Mn6O6TeF6(01-12) surface [R-3, rhombohedral]; DFT (r2SCAN); surface energy 0.7 J/m²
K2CoO3 [Cmme]; DFT (r2SCAN); volume 18 Å³ per atom
LuFe2CrO6 [R3, rhombohedral]; DFT (r2SCAN); computed band gap 1.4 eV
Mn3P2 [Cmcm]; r2SCAN+rVV10; energy of formation -0.5 eV per atom
YSbO4 [P2/c]; diffusion Monte Carlo on cohesion (with LDA's fixed nodes); cohesive energy by diffusion Monte Carlo 5.77 eV per atom
Cu3MgGe2O8 [P43212, tetragonal]; r2SCAN+U; shear modulus 73 GPa; Young's modulus 189 GPa
CoScZrO5 [P4mm]; r2SCAN+U; computed least direct gap 1.72 eV
Mn2AgAl [Fm-3m, cubic]; DFT (r2SCAN); bulk modulus 97 GPa
Na2Ga2Te3 [R32, rhombohedral]; r2SCANh; energy of formation -0.8 eV per atom
TiCrSn4(11-22) surface [P6222, hexagonal]; DFT (r2SCAN); surface energy 0.9 J/m²
Pd3AgSe [Pa-3, cubic]; DFT (r2SCAN); volume 16 Å³ per atom
Sc2Mn3Fe [Cmcm, orthorhombic]; DFT (r2SCAN) (remark: the magnetic order is undecided); net moment 0.6 μB per atom
Cr2SnBi4 [P-1, triclinic]; r2SCAN+rVV10; net moment 0.0 μB per atom
Rb3Hg2Cl7 [I4/mmm]; HSEsol; energy of formation -1.4 eV per atom
SrLaPt [Pmmn, orthorhombic]; r2SCAN+rVV10; volume 37 Å³ per atom
GdSc4Fe5 [P4/m, tetragonal]; DFT (r2SCAN); density 5.71 g/cm³; energy above competing phases 215 meV/atom; cohesive energy 4.25 eV/atom; states at Fermi level 0.98 per eV per atom
BiGaO4 [I41md]; DFT (r2SCAN); energy of formation -1.4 eV per atom
FePtInO5 [Cm, monoclinic]; r2SCAN+U; volume 11 Å³ per atom
InVTe3 [Pc, monoclinic]; r2SCAN+rVV10; volume 30 Å³ per atom
Sr3WP4 [P63, hexagonal]; DFT (r2SCAN); volume 31 Å³ per atom
Mn2TiWO6 [P1, triclinic]; r2SCAN+U; volume 11 Å³ per atom
Co2PdPtGe2 [P21/m]; DFT (r2SCAN); net moment 0.3 μB per atom
LiFe6Ge4 [R-3m, rhombohedral]; DFT (r2SCAN); largest atomic moment 2.58 μB; magnetisation 0.00 T; size of the spin polarisation at Fermi level 0.00 %; lead of parallel spins over the best other order -30 meV per magnetic atom
CuHfSnO5 [P212121, orthorhombic]; r2SCAN+rVV10; energy of formation -2.2 eV per atom
CoPd6AuSe4S4 [P-4, tetragonal]; DFT (PBEsol) (remark: the magnetic order is undecided); net moment 0.0 μB per atom
NiIn4C2 [P-3, trigonal], no spin; DFT (r2SCAN); density 6.56 g/cm³; cohesive energy 4.26 eV/atom; states at Fermi level 0.258 per eV per atom
Ra2ThMoO6 [Fm-3m, cubic]; hybrid DFT (HSE06); Young's modulus in HSE06 158 GPa; shear modulus in HSE06 60 GPa; bulk modulus 147 GPa
Zn2GaO3(NO3) [P-62m]; r2SCAN+rVV10; density 3.43 g/cm³; energy above competing phases 353 meV/atom; cohesive energy 3.82 eV/atom
Hf4PtAu2Si [Amm2, orthorhombic]; DFT (r2SCAN); bulk modulus 154 GPa
Cs2BeMoO4 [F-43m]; DFT (r2SCAN); net moment 0.0 μB per atom
bismuth sulfate (Bi2(SO4)3) [C2/c, monoclinic]; r2SCAN+rVV10; energy of formation -1.5 eV per atom [experiment: Bi2(SO4)3 (phase not stated): formation enthalpy = -2544.3 kJ/mol (298 K)]
ScTi2Mn [P63/mmc, hexagonal]; DFT (r2SCAN); volume 18 Å³ per atom